Computed values

GGA-PBEsol predicts that ZrAg₂TeO₆ (space group No. 146) (remark: doubtful) has a direction-averaged hole mass m_h (harmonic mean) of 2.558 m0.
MACE-MPA-0 (machine-learned potential) predicts that zinc-blende MgSe (space group No. 216) (-1.2% biaxial strain in the (111) plane) has a V/N of 26.7 Å^3/atom.
HSE06 hybrid DFT gives AuSr₂Ge (space group No. 38) (on the lattice of Sr2IrGe) a N(E) within ~0.2 eV of E_F of 0.573 states/eV per atom and an average Fermi velocity of 4.200 10⁵ m/s.
HSE06 hybrid DFT predicts that VZr₂N₃ (space group No. 71) has a calculated E_gap of 0.00 eV.
MS1 gives Zr₂HfS₂Se₄ (space group No. 156) a calculated direct gap E_g,dir of 1.236 eV.
HISS gives PdMoTi₂ (space group No. 123) a N(E) within ~0.2 eV of E_F of 0.448 states/eV per atom and an average Fermi velocity of 5.079 10⁵ m/s.
HSE06+D3(BJ) gives AuAgS (space group No. 11) a calculated direct gap E_g,dir of 0.565 eV and a direction-averaged hole mass m_h (harmonic mean) of 0.228 m0.
r2SCAN meta-GGA predicts that In₄NP₂As (space group No. 160) has a N(E) within ~0.2 eV of E_F of 0.064 states/eV per atom.
PET-OMat-S+D3(BJ) (machine-learned potential) predicts that BiMgSbF₁₂ (space group No. 1) (+1.5% biaxial strain in the (001) plane) has a V/N of 14.5 Å^3/atom.
N12 predicts that Rb₂SiCl₆ (space group No. 225) has a calculated direct gap E_g,dir of 3.714 eV.
GGA-PBEsol predicts that MoRuSi (space group I4mm) has an E_f of -0.44 eV atom⁻¹.
r2SCAN meta-GGA gives Ru₂HfSi (space group No. 225) a B_0 of 250 GPa.
r2SCAN+rVV10 gives Rb₄SSe (space group No. 166) a V/N of 40.2 Å^3/atom.
r2SCAN-L gives GaPdRuZr (space group No. 216) a N(E) within ~0.2 eV of E_F of 0.696 states/eV per atom and an average Fermi velocity of 3.785 10⁵ m/s.
GGA-PBEsol gives Cs₂N₃I (space group No. 127) a C44 of 8.21 GPa, a highest Γ-point phonon frequency of the simulation cell of 2085 cm⁻¹, a polycrystalline Poisson's ratio ν (Hill average) of 0.264, a polycrystalline longitudinal sound velocity of 2.510 km/s, a polycrystalline shear wave velocity of 1.421 km/s and a θ_D from elastic constants of 152.9 K.
r2SCAN meta-GGA predicts that Sn7C (space group Pmm2) (+1.5% uniaxial strain along [001], other dimensions held) (remark: without LO-TO splitting) has a highest Γ-point phonon frequency of 488 cm⁻¹.
GGA-PBEsol predicts that VMoSi4 (space group C2/m) (remark: without LO-TO splitting) has a highest Γ-point phonon frequency of 423 cm⁻¹.
PET-OMat-S (machine-learned potential) predicts that AlZr₆Ag (space group No. 123) (remark: without LO-TO splitting) has a highest Γ-point phonon frequency of 250 cm⁻¹.
SevenNet-0 (machine-learned potential) predicts that TiMoSi2 (space group Pmn21) (remark: without LO-TO splitting) has a highest Γ-point phonon frequency of 394 cm⁻¹.
PBEsol+U predicts that Cu₂PrB₂ (space group No. 69) has a V/N of 12.6 Å^3/atom.
GGA-PBEsol gives Zn₅Hg₂S₄Se₃ (space group No. 160) a B_0 of 65 GPa.
HSE06 hybrid DFT predicts that Sr₂KO₆I (space group No. 148) (+1.5% biaxial strain in the (11-20) plane) (remark: doubtful: the cells may differ in a second way, such as a distortion that only some of them made, so their differences needn't come from the stated change) has a calculated direct gap E_g,dir of 4.949 eV.
sX-LDA gives B₄P₂AsSb (space group No. 115) a calculated direct gap E_g,dir of 1.186 eV.
GGA-PBEsol gives B8 MgTe (-3% biaxial strain in the (11-20) plane) a static dielectric constant of 17.5. Experimentally, unstrained MgTe (β, wurtzite, P63mc) has a static permittivity of 6.1.